PET-OMat-S (machine-learned potential) predicts that Zr2TiHfN4 (P3m1) has a ΔHf of -1.71 eV/atom.

optB88-vdW predicts that Ba2GaAl (R3m) has a ΔHf of -0.38 eV/atom.

HSE06 predicts that Ba2As (Fm-3m) has a ΔHf of -1.03 eV/atom.

r2SCAN predicts that Hf3TiRh4Sb4 (P-43m) has a ΔHf of -1.02 eV/atom.

optB86b-vdW gives Hf2Pd3Pt3 (Fmmm) a ΔHf of -1.02 eV/atom.

LDA predicts that Mg3Al3Sb3SO2 (Cm) (remark: doubtful: it includes the strain energy of another functional's geometry) has a ΔHf of -1.07 eV/atom.

rVV10 gives NbSn2S6 (R-3) a ΔHf of -0.67 eV/atom.

HSE06 predicts that SrZn2SnSi (I4mm) (remark: doubtful: it includes the strain energy of another functional's geometry) has a ΔHf of -0.30 eV/atom.

r2SCAN gives Pb5HgSe4Te2 (P-6m2) a ΔHf of -0.40 eV/atom.

MACE-MPA-0+D3(BJ) (machine-learned potential) gives Cd2HgZn3Te6 (P3m1) a ΔHf of -0.31 eV/atom.

PBEsol+D3(BJ) predicts that NaO2F2 (C2/m) (remark: doubtful: it includes the strain energy of another functional's geometry) has a ΔHf of -1.12 eV/atom.

LDA gives NiWSe4 (P2/c) (remark: doubtful: it includes the strain energy of another functional's geometry) a ΔHf of -0.23 eV/atom.